First-principles data

At the MACE-MPA-0 (machine-learned potential) level, Al2GaO6Y [R32, rhombohedral] (R32 configuration, 0% heteroatomic pairs) shows an E − E(R32 order, 100% unlike pairs) of -58.43 meV per atom.